CuPt-ordered Ga2PAs (R3m), neutral As-on-P antisite, 28-atom cell, from the pure elements | GGA-PBE (remark: doubtful: it includes the strain energy of another functional's geometry) | formation energy E_f: 0.25 eV
trigonal ordered Ta0.5Nb0.5Se0.5S0.5Te (P3m1, #156) | rev-vdW-DF2 | DOS within ~0.4 eV of EF: 0.766 states/eV per atom
ilmenite SnCdO3 (R-3, #148), (0001) facet, 15.0 Å thick | GGA-PBEsol | CBM depth below vacuum: 5.00 eV
cubic KBr (Pm-3m, #221), Se_{Br} defect, 1-in-16 replacement | r²SCAN | total magnetic moment per cell: 1 μB | highest spin moment of any atom: 0.458 μB
InCu3O2 (P2), (100) surface, 9.1 Å film | GGA-PBE (remark: doubtful) | separation of the film's two opposite outermost atomic planes: 7.573 Å
Zn3S2Se (Imm2) | GGA-PBEsol | formation energy per atom: -0.77 eV atom⁻¹
ZrGeO4, (001)-oriented film, ~10 Å thick, outermost O replaced by S | GGA-PBEsol | ionization energy: 6.02 eV
Mo3Te4Se2, nanosheet | WC | CBM depth below vacuum: 3.74 eV